Computed values

amorphous In2O3 network, reaction In-O + NH3 → In-NH2 + H-O of one molecule with one In-O bond, at one 2.21 Å bond picked for a low transition state, with the attacked In bonded to 5 O, and the leaving O to 4 In at angles of 86°, 94° and 146° to the bond, in the product | r2SCAN+rVV10 (remark: a learned potential made the glass; other bonds change too) | d(In–O) between the attacked and leaving atoms: 3.12 Å | In–N_mol distance at the attacked In: 2.14 Å | N(molecule)–H(transferred) distance: 2.74 Å | separation between the departing oxygen and the hydrogen being transferred: 1.03 Å